Calculated properties

We ran r2SCAN ΔSCF on HSE06 geometries on a Si atom (bonded to 1 N at 1.78 Å and 3 C at 1.86 to 1.91 Å; 4.7 Å from the defect's centre; 2.2 Å into the 4H-SiC from the interface) at interstitial H (charge -1; 6.8 Å into the 4H-SiC from the interface) in a stack of nitrided SiO2 on the (11-20) face of 4H-SiC (remark: atoms' shifts narrowly missed their lab check; one small model of the interface; the frozen core made Si's shifts 12% too large in test molecules) and found that its Si 2p core-level shift (CLS) referenced to the average binding energy inside the 4H-SiC with the defect absent is 0.00 eV.

We ran HSE06 ΔSCF on a Si atom (bonded to 4 O at 1.53 to 1.78 Å; 2.6 Å from the defect's centre; 3.3 Å into the amorphous SiO2 from the interface) at an O vacancy (charge +2; 3.0 Å into the amorphous SiO2 from the interface) in a stack of Hf0.5Zr0.5O2 (orthorhombic, (100) orientation) on SiO2 (amorphous) (remark: atoms' shifts narrowly missed their lab check; one small model of the interface; the alloy is an ordered stand-in; the frozen core made Si's shifts 12% too large in test molecules) and found that its defect-induced shift in the Si 2p binding energy of the same atom is 2.02 eV.

We ran r2SCAN ΔSCF on HSE06 geometries on a Si atom (bonded to 3 O at 1.62 to 1.66 Å and 1 Si at 2.49 Å; 1.5 Å from the defect's centre; 0.5 Å into the amorphous SiO2 from the SiO2/Hf0.5Zr0.5O2 interface nearest the channel's lower face) at an O vacancy (charge 0; 1.7 Å into the amorphous SiO2 from the SiO2/Hf0.5Zr0.5O2 interface nearest the channel's lower face) in a stack of Hf0.5Zr0.5O2 on SiO2/Si(001) (remark: atoms' shifts narrowly missed their lab check; one small model of the interface; a final state kept from drawing electrons into an empty level; the frozen core made Si's shifts 12% too large in test molecules; includes this model's interface dipole) and found that its Si 2p binding energy shift with respect to the average in the interior of defect-free silicon is 3.05 eV.

When Au(Si)-Li(i) in diamond cubic elemental silicon (No. 227) (charge -2, atom: Si with 3 Si at 2.33 to 2.36 Å, 1 Au at 2.40 Å and 1 Li at 2.69 Å, 2.4 Å from the defect) is calculated with r2SCAN ΔSCF (remark: such values missed their lab check; one k-point can split like atoms by about 0.3 eV; the frozen core may make Si's shifts 10 to 20% too large), the change in silicon 2p binding energy from its perfect-crystal value is -1.11 eV, the initial-state contribution to the Si 2p core-level shift relative to the perfect crystal is -1.06 eV and the final-state relaxation contribution to the Si 2p BE shift from the perfect-lattice value is -0.05 eV.

We ran r2SCAN ΔSCF on Rh(i) in 4H-carborundum (4H polytype, charge -1, atom: Si with 4 C at 1.86 to 2.00 Å and 1 Rh at 2.29 Å, 2.3 Å from the defect) (remark: such values missed their lab check; the frozen core may make Si's shifts 10 to 20% too large) and found that its Si 2p BE shift referenced to the same crystallographic site in the pristine host is -0.48 eV, its Si 2p core-level shift with respect to the site-averaged pristine bulk value is -0.47 eV, its initial-state term of ΔEB(Si 2p) (defective minus perfect crystal, same site) is -0.33 eV and its final-state contribution to the Si 2p core-level shift relative to the same site in the perfect crystal is -0.15 eV.

When Si(As)-Si(B) in cubic boron monoarsenide (No. 216) (charge 0, atom: Si with 1 Si at 2.24 Å and 3 As at 2.28 Å, part of the defect) is calculated with r2SCAN ΔSCF (remark: such values missed their lab check; one k-point can split like atoms by about 0.3 eV; the frozen core may make Si's shifts 10 to 20% too large), the Si 2p core-level shift with respect to Si_B in the +1 charge state is -0.98 eV, the Si 2p initial-state CLS vs. Si_B (q = +1) is -1.05 eV and the final-state component of the Si 2p CLS (vs. Si_B with q = +1) is 0.07 eV.